Simulation summary

wurtzite BeTe, without spin polarization by r2SCAN+rVV10 -> formation energy per atom -0.45 eV atom⁻¹
rhombohedral Ni-Rh-Cd compound NiRh$_{3}$Cd$_{2}$(21$\bar{3}$1) [R$\bar{3}$m, rhombohedral], without spin polarization by r2SCAN -> surface formation energy 1.67 J m⁻²
orthorhombic Y-Ru-In compound YRuIn$_{2}$ [Cmcm, orthorhombic] by r2SCAN -> mean formation energy of a set of vacancies 1.35 eV
rhombohedral ZnPdF$_{6}$ (zinc palladium fluoride) [R$\bar{3}$, rhombohedral] by r2SCAN+rVV10 -> shear modulus G 32 GPa, tensile modulus 79 GPa